- (2×1) phase of H-capped Si(001), reaction GeCl2(g) + H* → GeHCl2* (insertion in a surface bond) at a surface Si atom, 2.36 nm² surface cell: transition-state theory on HSE06-D3(BJ)//r2SCAN+rVV10 (remark: not checked against measurements) log10 of the rate of crossing the barrier in s⁻¹ (from the gas at 1 Torr, per free site, 400 °C) -2.4, log10 of the rate of crossing the barrier in s⁻¹ (from the gas at 1 Torr, per free site, 600 °C) -1.5, log10 of the rate of crossing the barrier in s⁻¹ (from the gas at 1 Torr, per free site, 800 °C) -0.9, log10 of the rate of crossing the barrier in s⁻¹ (from the gas at 1 Torr, per free site, 1000 °C) -0.4, log10 of the rate constant of crossing the barrier in s⁻¹ (from the adsorbed state, 400 °C) 3.8, log10 of the rate constant of crossing the barrier in s⁻¹ (from the adsorbed state, 600 °C) 5.8